DFT results

Task: estimate the r2SCAN + T-matrix and Boltzmann transport result for Pt at the C position (Pt_C) in 3C-SiC (1 × 10²⁰ cm⁻³ defects in the +1 charge state, 1 unpaired electron each, excluding scattering by free carriers) (remark: this method missed its lab check on dopants that give free carriers; the defect's scattering is probably a little low; leaves out scattering by the defect's spin or reorientation).
Answer: average phonon-defect scattering rate at 2 THz due to force-constant changes only 0.12 ns⁻¹, average phonon-defect scattering rate at 3 THz due to force-constant changes only 0.73 ns⁻¹, average phonon-defect scattering rate at 4 THz due to force-constant changes only 3.3 ns⁻¹, average phonon-defect scattering rate at 6 THz due to force-constant changes only 110 ns⁻¹, average phonon-defect scattering rate at 8 THz due to force-constant changes only 140 ns⁻¹ and average phonon-defect scattering rate at 12 THz due to force-constant changes only 95 ns⁻¹